Calculated properties

We ran r²SCAN+rVV10 on a Cl atom (in Cl2Ti; bonded to Ti; one of 2 alike) of the adsorbed product of the step TiCl3* → TiCl2* + Cl* (earlier: TiCl4 dissociates at its bond to Cl) on clean (111) surface of platinum (coverage 0.94 per nm²) (remark: the program warned about the relaxation's electronic state; the product may have lower forms) and found that its bond distance R(Cl–Ti) is 2.22 Å and its vertical position with respect to the top non-H surface atom prior to adsorption is 3.2 Å.